DFT results

Compound	Symmetry	Functional	Result
CuHfSeTe2Tl	Cmcm	r2SCAN+rVV10	EFG V_zz (Hf) -7.74 ×10²¹ V/m²; asymmetry parameter η of the Hf EFG tensor 0.12; unsigned quadrupole coupling constant (QCC) of Hf 630 MHz; highest zero-field quadrupole resonance frequency of the Hf nuclei 135 MHz; EFG V_zz (Te) 7.46 ×10²¹ V/m²; asymmetry parameter η of the Te EFG tensor 0.02
Co2PdTa	P4/mmm	r2SCAN	unscreened Drude plasma frequency ħω_p 3.32 eV; minimum principal-axis bare plasma energy ħω_p,min 3.12 eV; first (lowest) plasmon energy 15.68 eV; solar absorptivity of the opaque material 39 %; T_vis of a 10 nm film 8 %; width of the energy range where the principal components of Re ε differ in sign 0.00 eV
CaGaInO4	Cmcm	r2SCAN + SOC	r2SCAN band gap with spin-orbit coupling 2.02 eV
CrHf2K2Se6	C2/m	r2SCAN+rVV10 shifted to the HSE06 gap	E_onset (direct absorption, α = 10/μm) 1.52 eV; ideal PCE at 0.5 μm absorber thickness (direct transitions only) 28.3 %